When a pair made of Mg replacing Ga and C replacing O in beta-Ga2O3 (charge +2, spin 1/2, on the O site with 3 Ga at a mean 1.91 Å and the Ga site with 6 O at a mean 2.00 Å, about C1 symmetry, nucleus: Mg with 5 O at 1.95 to 2.11 Å, part of the defect, 3.64 Å from the atom with the most spin) is calculated with DD-PBE0 on HSE06 geometries (remark: the isotropic part lacks core polarization), the isotropic part of the ²⁵Mg hyperfine tensor is -0.02 MHz and the ²⁵Mg axial hyperfine parameter b (A∥ = a + 2b) is -0.14 MHz.

We ran PBEsol on HSE06 geometries on Mg on In's site next to Mg on In's site in bixbyite In2O3 (Ia-3) (charge -1, spin 1/2, on the In site with 6 O at a mean 2.18 Å and the In site with 6 O at a mean 2.19 Å, about C1 symmetry, nucleus: Mg with 6 O at 2.10 to 2.18 Å, part of the defect, 2.1 Å from the atom with the most spin) (remark: this charge is never the stable one; the isotropic part lacks core polarization) and found that its isotropic part of the ²⁵Mg hyperfine tensor is 3.14 MHz and its ²⁵Mg axial hyperfine parameter b (A∥ = a + 2b) is -0.15 MHz.

We ran HSE on a pair made of Mg replacing Si and Al replacing Si in β-Si3N4 (charge 0, spin 1/2, about C1 symmetry, nucleus: Mg with 4 N at 1.91 to 2.05 Å, part of the defect, 2.05 Å from the atom with the most spin) (remark: the isotropic part lacks core polarization) and found that its isotropic part of the ²⁵Mg hyperfine tensor is 2.79 MHz and its ²⁵Mg axial hyperfine parameter b (A∥ = a + 2b) is -0.23 MHz.

When a pair made of Mg replacing Ga and Fe replacing Ga in wurtzite GaN (P63mc, No. 186) (charge 0, spin 2, about Cs symmetry, nucleus: Mg with 4 N at 2.02 to 2.14 Å, part of the defect, 3.15 Å from the atom with the most spin) is calculated with PBEsol on HSE06 geometries (remark: the isotropic part lacks core polarization), the isotropic part of the ²⁵Mg hyperfine tensor is -0.49 MHz and the ²⁵Mg axial hyperfine parameter b (A∥ = a + 2b) is -0.13 MHz.

When a pair made of Mg replacing Hf and C replacing O in monoclinic HfO2 (charge -1, spin 1/2, on the O site with 3 Hf at a mean 2.08 Å, about C1 symmetry, nucleus: Mg with 6 O at 2.10 to 2.30 Å and 1 C at 2.34 Å, part of the defect, 2.34 Å from the atom with the most spin) is calculated with HSE (remark: this charge is never the stable one; the isotropic part lacks core polarization), the isotropic part of the ²⁵Mg hyperfine tensor is -0.70 MHz and the ²⁵Mg axial hyperfine parameter b (A∥ = a + 2b) is -0.39 MHz.

When a pair made of N replacing O and N replacing O in rock-salt MgO (charge +3, spin 1/2, about C2v symmetry, nucleus: Mg with 5 O at 1.97 to 2.13 Å and 1 N at 2.17 Å, 2.17 Å from the atom with the most spin, mean of 2 alike) is calculated with HSE (remark: the isotropic part lacks core polarization), the isotropic part of the ²⁵Mg hyperfine tensor is -5.70 MHz and the ²⁵Mg axial hyperfine parameter b (A∥ = a + 2b) is -1.07 MHz.